At the AM05 level, NbW3 (Fm-3m) shows a D(E) averaged from about 0.4 eV below to about 0.4 eV above EF of 0.396 states/eV per atom, a GH of 129.0 GPa, an isotropic Young's modulus in the Voigt–Reuss–Hill (VRH) scheme of 337.2 GPa, a largest normal-mode wavenumber at the simulation cell's Brillouin-zone center of 249.1 1/cm, an enthalpy of mixing ΔH_mix with respect to pure Im-3m niobium and Im-3m tungsten of -71.53 meV atom⁻¹ and a Poisson's ratio (Voigt–Reuss–Hill average) of 0.307.